DFT results

Task: estimate the r²SCAN+rVV10 result for the reaction Mg-O + HF → Mg-F + H-O of one molecule with one Mg-O bond in amorphous MgAl2O4 (at one 1.96 Å bond picked for a low transition state, with the attacked Mg bonded to 5 O, and the leaving O to 2 Al and 1 Mg at angles of 109° and 133° to the bond) (remark: not checked against measurements; a learned potential made the glass; other bonds change too; the search is unsure in glasses with a metal).
Answer: insertion energy of the intact molecule from the gas phase to a site beside the bond in the empty glass -0.62 eV

Task: estimate the PBEsol on HSE06 geometries result for carbon-site sulfur paired with silicon-site titanium (S_C–Ti_Si) in 4H-SiC (4H polytype, charge 0, spin 1, on the quasi-cubic site of C and the quasi-cubic site of Si, about C3v symmetry, nucleus: S with 3 Si at 2.16 to 2.17 Å and 1 Ti at 2.31 Å, part of the defect, 2.31 Å from the atom with the most spin).
Answer: ³³S nuclear quadrupole coupling constant 8.35 MHz and spin-up minus spin-down electron count in the atom's Voronoi cell 0.121 electrons

Task: estimate the transition-state theory with Eckart tunneling on ωB97M-V//ωB97X-D3(BJ) result for the gas-phase protolysis Al(CH3CH(CH3)O)(CH3)2 + CH3C(O)OH → Al(CH3CH(CH3)O)(CH3C(O)O)(CH3) + CH4 (remark: this method missed its lab check on rates; overstated, as the saddle lies below the reactants).
Answer: base-10 logarithm of the high-pressure-limit probability of reaction per collision at 100 °C 0.0, base-10 logarithm of the high-pressure-limit probability of reaction per collision at 200 °C -0.1, base-10 logarithm of the high-pressure-limit probability of reaction per collision at 300 °C -0.8 and base-10 logarithm of the high-pressure-limit probability of reaction per collision at 400 °C -1.6

Q: What does PBEsol give for the band of the O-H stretch of weakly hydrogen-bonded OH bonded to Si (the higher in wavenumber of 2 such; 2 modes per cell) at the reacting site before the step O-H* + Ir(EtCp)(cod) → O-Ir(cod)* + EtCpH (cod = 1,5-cyclooctadiene) on alpha-cristobalite SiO2 (101) surface carrying 4.9 × 10¹⁴ single silanols/cm² (1.6 nm² cell)?
A: The average bond length for the stretching mode is 0.979 Å.

Q: What does r²SCAN with HSE06 band edges give for carbon-site chromium (Cr_C) in Si2CN4 (space group Aea2, #41) (remark: less sure for a partly filled d or f shell; an unsure finite-size correction; the carriers may be the host's own; a charge may not be stable; the host's gap may be too narrow; this method missed its lab check)?
A: The transition level ε(2−/3−) measured from the VBM is 5.20 eV and the transition level ε(2−/3−) measured down from the CBM is 0.57 eV.

Q: What does HSE06 give for Cr on Zr's site in PbZrO3 (space group Pbam) (remark: a charge may not be stable; this method missed its lab check on levels)?
A: The E_ZPL (electron capture, initial charge 0) is 3.08 eV, the E_rel (e⁻ capture at q = 0) is 1.47 eV, the mean phonon energy E_ph for capture of an electron by the 0 charge state is 72 meV, the classical energy barrier to non-radiative electron capture by the defect in charge state 0 is 0.44 eV, the emission maximum assuming radiative electron capture by a center of charge 0 is 1.60 eV and the PL FWHM (300 K, electron capture, initial charge 0) is 0.81 eV.

Task: estimate the B2GP-PLYP-D3(BJ)//ωB97X-D3(BJ) result for gaseous RhO2 (name: rhodium dioxide) (remark: this method's mean absolute error is over its lab check's limit).
Answer: EA_ad 2.45 eV

Q: What does PBEsol give for Ti diffusion along the Σ17 (530)[001] symmetric tilt grain boundary in bcc Mo (remark: the same calculation in r2SCAN missed its lab check)?
A: The [001] diffusion activation energy, migration plus any defect formation is 2.69 eV and the [3-50] diffusion activation energy, migration plus any defect formation is 3.10 eV.

Q: What does transition-state theory on r²SCAN+rVV10 give for one triplet O2 molecule in vitreous MgSiO3 (at one cell's bottleneck, in a ring of 2 Mg, 4 Si and 6 O atoms, centred 2 Å from the nearest atom of the undisturbed glass, closest contact O to O 2.31 Å) (remark: not checked against measurements; a learned potential made the glass; bonds of the glass change; the search can miss sites where the gas takes an electron or reacts; a lower path may be missing; uncertain by an order of magnitude or more; a real film may be far more permeable)?
A: The log10 permeability coefficient (mol m⁻¹ s⁻¹ Pa⁻¹) for that cell at 25 °C, dilute gas is -56.3, the log10 permeability coefficient (mol m⁻¹ s⁻¹ Pa⁻¹) for that cell at 200 °C, dilute gas is -41.3, the log10 permeability coefficient (mol m⁻¹ s⁻¹ Pa⁻¹) for that cell at 400 °C, dilute gas is -33.7 and the log10 permeability coefficient (mol m⁻¹ s⁻¹ Pa⁻¹) for that cell at 900 °C, dilute gas is -25.8.

Q: What does HSE06 on r²SCAN geometries give for an In atom (bonded to 6 O at 2.06 to 2.51 Å) in amorphous multicomponent oxide with In, Ga and Zn cations in a mole ratio of 3:2:1 (defect-free, quenched sample 5) (remark: such values missed their lab check, which had only other elements; a learned potential made the glass)?
A: The ¹¹⁵In NQCC (C_Q) is -232 MHz.

Task: estimate the r²SCAN-D4/SMD//B3LYP-D4 result for the aqueous cleavage of the Si-O bond of SiF3-OSiH3 (a cluster model of SiO2) by NH2OH (by its O) (3 further explicit waters, etchant at 1 mol/L, associative path) (remark: this method missed its lab check; the change with temperature is unreliable).
Answer: common logarithm of the transition-state theory (TST) rate per bond per second in 1 molar etchant at 80 °C 7.3

Task: estimate the r2SCAN result for an O atom (bonded to 2 In and 1 Ga; to 2 In, 1 Ga and 1 Zn without the defect; 2.74 Å from the defect) at an O vacancy with one H 2.3 Å away (charge -1; as H on metal; the missing O was bonded to 2 In and 1 Ga; the metals nearest to the vacant site are Ga at 1.4 Å, In at 1.8 Å, In at 2.2 Å, Ga at 3.3 Å and Zn at 3.5 Å) in amorphous InGaZnO4 (cooled at 3 K/ps) (remark: not checked against measurements; a learned potential made the glass; metals trap two of the electrons, and in HSE06 such forms are almost never as stable as charge +1; without the cell's charged background, about 0.2 eV higher per unit of positive charge; with the core hole its sign may differ).
Answer: initial-state O 1s core-level binding energy shift relative to the O average in the defect-free film 0.01 eV and ΔE_B(O 1s, initial state) with respect to the same site in the defect-free cell -0.17 eV

Q: What does r²SCAN molecular dynamics give for the recoil ejection of P from the surface of bare InP(110) surface (kick along the outward normal to the P atom, which has 3 P-In bonds to the surface and lies 0.01 Å below the highest atom, 1.47 nm² cell at 0 K) (remark: not checked against measurements)?
A: The estimated kinetic energy remaining in the outward motion of P once free of the surface, given a recoil of 6.791 eV is 0.51 eV and the estimated kinetic energy remaining in the outward motion of P once free of the surface, given a recoil of 7.885 eV is 1.89 eV.

Task: estimate the RPBE//rev-vdW-DF2 result for the reaction Sc(N(CH3)2)3* → Sc(N(CH3)2)2* + N(CH3)2* on Al/Sc-terminated Al3Sc(111) precovered with 3.4 CH3CH(CH2)CH3 per nm² (2.03 nm² cell) (remark: the saddle has no imaginary mode on a rigid slab).
Answer: E_TS − E(gas-phase reactant) 4.42 eV

Task: estimate the r²SCAN+rVV10 result for the reaction AlMe3 → AlMe2* + Me* (dissociative adsorption) on adsorbate-free Nb(110) (1.23 nm² cell) (remark: not checked against measurements).
Answer: adsorption energy before reaction (negative if bound) -2.44 eV and energy change on going from the separated reactants to the product -2.81 eV

Task: estimate the transition-state theory on HSE06-D3(BJ)//r²SCAN+rVV10 result for the etch step (*GeH)(*Si)2Si(OH) + H2O(g) + H2O(g) → (*Si)2Si(OH)2 + *GeH2 + H2O(g) (H2O breaking the Si-Ge dimer bond, with a second H2O as the proton's relay) on hydrogen-passivated Si0.5Ge0.5(100)-2×1 surface with a single H bonded to every dimer atom (at the Si that starts bonded to O at 1.66, Si at 2.35, Si at 2.36 and Ge at 2.47 Å, whose 2.47 Å bond breaks, 1.22 nm² cell) (remark: r2SCAN+rVV10 missed its lab check on barriers; one random arrangement of the alloy; the saddle may be that of another motion).
Answer: log base 10 of the per-second reaction rate constant of the adsorbed species at 25 °C -4.8, log base 10 of the per-second reaction rate constant of the adsorbed species at 250 °C 2.0 and log base 10 of the per-second reaction rate constant of the adsorbed species at 600 °C 5.6

Q: What does r²SCAN+rVV10//rev-vdW-DF2 give for CH2CH2OH adsorbed on Ru(0001) precovered with 3.1 Me-amd per nm² (1.59 nm² cell, Me-amd: N,N'-dimethylacetamidinate) (remark: the same calculation in rev-vdW-DF2 missed its lab check on clean surfaces; the clean surface's cell may differ in width)?
A: The shift in adsorption energy vs. the clean surface (positive if weaker) is 1.08 eV.

Task: estimate the r2SCAN result for Ta on Hf's site next to interstitial H in HfO2 (space group Pca21) (charge -1, C1 symmetry, local vibrational mode: the highest of 3, mainly a stretch of Ta-H).
Answer: harmonic vibrational wavenumber 1693 cm^-1 and harmonic wavenumber with deuterium substituted for the hydrogen atom of the defect 1206 cm^-1

Task: estimate the r2SCAN result for zinc-site tin (Sn_Zn) in ZnTe (space group F-43m, #216) (in its lowest form at each charge) (remark: not checked against measurements).
Answer: triply degenerate eigenvalue of the elastic dipole tensor (q = +2, E_F = E_v, > 0 for dilatation of the crystal) 8.2 eV

Task: estimate the r2SCAN result for chlorine at an interstitial site (Cl_i) in Ta2C (space group P-3m1, #164) (another low site, Cl takes a site of C and pushes that atom out, Cl next to 6 Ta and 1 C, host C displaced off the lattice sites, 0.22 Å from the nearest ideal C site).
Answer: closest Cl-Ta contact 2.32 Å and closest Cl-C contact 2.68 Å

Task: estimate the r²SCAN on r²SCAN+rVV10 geometries result for the reaction Si-C + CH3OH → Si-OCH3 + H-C of one molecule with one Si-C bond in amorphous Si40C44H60 (SiC:H, [H] = 42 at.%) (at one 1.86 Å bond picked as typical, with the attacked Si bonded to 1 H and 3 C, and the leaving C to 4 Si at angles of 95°, 104° and 109° to the bond) (remark: the same calculation in r2SCAN+rVV10 missed its lab check on reaction energies; the glass is a bond-switching model).
Answer: Δ_rE relative to the infinitely separated molecule and glass, negative if exoergic 1.59 eV

Task: estimate the HSE06 on r²SCAN geometries result for an O atom (bonded to 3 In and 1 Zn; 2.93 Å from the defect) at an O vacancy (charge 0; the missing O was bonded to 1 In and 2 Ga; nearest metals In at 1.3 Å, Ga at 1.8 Å, Ga at 2.4 Å, In at 3.3 Å and Zn at 3.5 Å) in amorphous In-Ga-Zn oxide (In:Ga:Zn = 2:3:1) (remark: such values missed their lab check; a learned potential made the glass).
Answer: C_Q(¹⁷O) -3.07 MHz

Q: What does rev-vdW-DF2 give for the reaction Ni(CH3CH(CH2)CH3)(tmeda)Cl* + H* → Ni(tmeda)Cl* + CH3CH(CH3)CH3* on Al-terminated NiAl(100) (tmeda: tetramethylethylenediamine) (remark: this method puts whole depositions too far uphill)?
A: The reaction energy with each species adsorbed separately is -2.69 eV.

Task: estimate the ωB97M-V//r²SCAN+rVV10 result for SiMe3(NMe2) adsorbed on AlN(10-10), with one NH2 on each top Al and one H on each top N (coverage 1.08 per nm², intact) (remark: not checked against measurements).
Answer: adsorption energy, negative when adsorption is favourable -0.63 eV

Task: estimate the PBEsol ΔSCF on r²SCAN+rVV10 geometries result for an F atom (in C5HF6O2; bonded to C, and to Y of the surface) of reacted hexafluoroacetylacetone (enol) (split into C5HF6O2 (on Y) and H (on O)) on bixbyite Y2O3(111) fluorinated to 3.1 bridge-bonded F atoms nm⁻² (coverage 0.52 per nm²) (remark: not checked against measurements; other products may be lower).
Answer: core-level F 1s binding-energy shift (relative to F bonded to C in gaseous Hhfac, F-C 1.35 Å) -1.17 eV

Q: What does LDA give for Pb-substituted perovskite BaTiO3 (6 Pb on Ba sites per 8 formula units) (one quasi-random cell, stress-free, space group P4mm, pseudocubic axes a ≤ b ≤ c) (remark: the same calculation in r2SCAN+rVV10 missed its lab check; the cell is polar, so this may be a frozen ferroelectric's response)?
A: The soft TO mode frequency for E ∥ a is 55 cm^-1, the frequency of the b-polarised soft phonon is 55 cm^-1, the soft-mode frequency ω_s in the c direction is 93 cm^-1, the relative weight of the soft mode in the phonon part of the permittivity (E ∥ a) is 0.27, the soft-mode dielectric strength normalised to the sum over all polar phonons (E ∥ b) is 0.27 and the soft-mode fraction of the ionic dielectric constant along c is 0.21.

Task: estimate the RPBE//rev-vdW-DF2 result for RhO(MeCp) adsorbed on Rh(100) (remark: the same calculation in rev-vdW-DF2 missed its lab check; a bond is so stretched that an adsorbate may be little more than its pieces).
Answer: formation energy (reference phases: Rh(s), CH4(g), H2O(g), H2(g)) 7.63 eV

Task: estimate the DD-RSH-CAM result for interstitial Pd in HfSiO4 (space group I41/amd).
Answer: d_NN(Pd–O) at q = +4 1.93 Å, d_NN(Pd–O) at q = +3 1.93 Å, d_NN(Pd–O) at q = +2 2.05 Å, d_NN(Pd–O) at q = +1 2.03 Å, d_NN(Pd–O) at q = 0 2.08 Å and d_NN(Pd–Si) at q = -2 2.20 Å

Q: What does r²SCAN+rVV10//rev-vdW-DF2 give for the reaction SiH2Cl2* → SiH2Cl* + Cl* on Co/Si-terminated CoSi(100) precovered with 3.4 CO per nm² (1.17 nm² cell) (remark: the same calculation in rev-vdW-DF2 missed its lab check on clean surfaces' barriers; the barrier may be too high, as the path starts above the reactants' lowest state; the slab's lower magnetic state isn't used; the clean surface's value is doubtful)?
A: The coverage-induced shift of the transition-state energy from its clean-surface value, both relative to the gas phase is 0.07 eV.

Q: What does HSE06 give for an Al-vacancy defect near the interface of pseudomorphically strained Al0.25Ga0.75N on GaN(0001) (1.0 Å into the Al0.25Ga0.75N from interface 2, the N face, (000-1), of GaN against Al0.25Ga0.75N, at a site bonded to 4 N) (remark: one site in one model; the defect moves or rebonds away from this site)?
A: The net spin magnetic moment in charge state +3 is 0.00 μ_B and the R_min(N-N) across the vacancy (charge +3) is 1.26 Å.

Task: estimate the HSE06 on r²SCAN geometries result for anatase TiO2:Ce (I41/amd) with Ce_Ti on 6.25% of Ti sites, 1.8×10²¹ cm⁻³ (periodic array of neutral dopants, at the undoped r2SCAN lattice, no spin-orbit coupling) (remark: not checked against measurements).
Answer: rms electron–impurity matrix element times supercell volume at momentum transfer 0.66 Å⁻¹, 0.12 eV from the band edge 62 eV Å³

Q: What does r²SCAN on HSE06 geometries give for a substitutional oxygen atom paired with a substitutional oxygen atom (O_C–O_C) in cubic diamond (C) (charge -1, spin 1/2, about Cs symmetry, nucleus: C with 4 C at 1.49 to 1.55 Å, 1.49 Å from the atom with the most spin)?
A: The spin-up minus spin-down electron count in the atom's Voronoi cell is -0.009 electrons.